Calculated properties

α-quartz GeO2 (P3121) / DFT-r2SCAN / calculated minimum direct energy gap 4.133 eV; vs experimental value: band gap = 6.6 eV (hexagonal, quartz type)